First-principles data

When a neutral C-on-N antisite (next to 2 Cr and 4 Ti) in Ti4CrCN4 (space group C2/m) (30-atom cell, from the pure elements) is calculated with WC (remark: not the ground state; doubtful: it includes the strain energy of another functional's geometry), the defect formation energy is 2.02 eV. We ran BEEF-vdW on a two-dimensional crystal of ReZrS₄ (space group C2/m, No. 12) (2 layers) and found that its DOS within ~0.2 eV of EF is 0.373 states/eV per atom. When the Pb_Mo defect in MoW₆Ta (space group Cmmm, No. 65) (1 in 4) is calculated with r2SCAN+rVV10, the DOS within ~0.4 eV of EF is 0.423 states/eV per atom. When CuRh₃ (space group R3̄m, No. 166) is calculated with PET-OMAD-S (machine-learned potential), the average volume per atom is 13.1 Å3/atom. When the S_Se defect (site 1 of 3) in Cu₂MgSiSe₄ (space group Pmn2₁, No. 31) (1 in 16) is calculated with r2SCAN+rVV10, the theoretical largest Eg near the Fermi energy is 1.357 eV and the theoretical energy gap between occupied and unoccupied states is 1.357 eV. We ran HSE06 on a (112̄0)-oriented surface of InHf₄C₂As (space group P6̄m2, No. 187) (6.7 Å film) (remark: doubtful: it includes the strain energy of another functional's geometry) and found that its surface energy σ is 2.23 J/m². We ran r2SCAN on the Au_Mo defect in Mo₂C (space group P3̄1m, No. 162) (1 in 18) and found that its cell length a is 5.217 Å, its lattice parameter c is 4.791 Å, its ⟨dNN⟩ (dopant site, 3-fold coordination) is 2.265 Å and its change in average atomic volume is 1.079 %. When the neutral Mg_Cu defect in CuPdMg₃ (space group Cmcm, No. 63) (30-atom cell, from the pure elements) is calculated with PBEsol, the defect formation energy is 0.20 eV. We ran PBEsol on a (110)-cut slab of CuRuYLa (about 7 Å thick, with Au for the outermost Cu) and found that its workfunction is 3.32 eV. When the C_O defect (next to 1 In and 2 Ta) in wolframite-type TaInO₄ (1 in 16) is calculated with mTASK, the total spin magnetic moment of the cell is 2 Bohr magnetons and the maximum site-projected spin moment is 0.857 Bohr magnetons. We ran PBEsol on Al₅Co₄Mn (space group P4/mmm, No. 123) and found that its DOS within ~0.2 eV of EF is 0.478 states/eV per atom, its spin polarisation in the vicinity of the Fermi level is -17.36 % and its maximum site-projected spin moment is 1.950 Bohr magnetons. We ran PBEsol on the neutral Pt_Ti defect in PdPtTi₂ (space group Cmmm, No. 65) (32-atom cell, from the pure elements) and found that its defect formation energy is -0.23 eV. We ran PBEsol on Fe4AsPO11 (space group P1) (remark: not the ground state) and found that its average volume per atom is 10.8 Å3/atom. We ran optB88-vdW on the Cu_Si defect (site 2 of 2) in kyanite (Al₂SiO₅) (space group P1̄, No. 2) (1 in 8) (remark: doubtful: it includes the strain energy of another functional's geometry) and found that its energy of substitution is 9.82 eV. We ran rVV10 on a (100)-oriented surface of Ni₂NpGe₂ (space group I4/mmm, No. 139) (6.0 Å film) (remark: not the ground state) and found that its DOS within ~0.2 eV of EF is 1.095 states/eV per atom, its spin polarisation in the vicinity of the Fermi level is 36.25 % and its maximum site-projected spin moment is 3.892 Bohr magnetons. When Hg substituting for Al in fluorite-type PtAl2 (space group Fm-3m) (1 in 16) is calculated with HSE06 (remark: doubtful: it includes the strain energy of another functional's geometry), the energy of substitution is 1.79 eV.